First-principles data

rhombohedral BiYb₂Te (R3̄m) by SevenNet-l3i5 (machine-learned potential) → bulk modulus 32 GPa
triclinic Ca₂C₄N₄Se₃S (P1) by BLYP (remark: doubtful) → mean electron effective mass 1.51 electron masses
trigonal HgGeS (P3m1), biaxially strained by +1.2% in the (0001) plane by optB86b-vdW → volume 25.7 Å³ per atom
rhombohedral TiHf₃N₃ (R3m) by r2SCAN+D3(BJ)-ATM → formation energy -1.66 eV per atom